First-principles data

At the PBEsol level, ZrHfCO (space group R3m) shows an average DOS within approximately ±0.2 eV of the Fermi level of 0.126 states/eV per atom, a G<sub>VRH</sub> of 125.6 GPa, an E<sub>VRH</sub> of 315.5 GPa, a c<sub>11</sub> of 421.8 GPa, a c<sub>12</sub> of 95.87 GPa and a c<sub>13</sub> of 116.5 GPa.
At the PBEsol level, HgZn<sub>2</sub>Pb<sub>3</sub>Te<sub>6</sub> (space group C2/m) (in the unit cell of Pb<sub>3</sub>Sn<sub>2</sub>HgTe<sub>6</sub>) (remark: without LO-TO splitting) shows a maximum zone-center phonon frequency (no LO-TO splitting) of 170 cm⁻¹.